Calculated properties

- Mg3ZnO4 (space group I4/mmm): HSE06 with spin-orbit coupling where it matters, over all directions average electron effective mass 0.34 m_0